Calculated properties

r2SCAN meta-GGA gives W<sub>5</sub>MoN<sub>6</sub> (P3m1) ((0001) biaxial strain, ε = -1%) a N(E) within ~0.4 eV of E<sub>F</sub> of 0.634 states/eV per atom, a strain energy per atom of 3.395 meV atom⁻¹ and an average in-plane stress (tensile positive) of -4.773 GPa.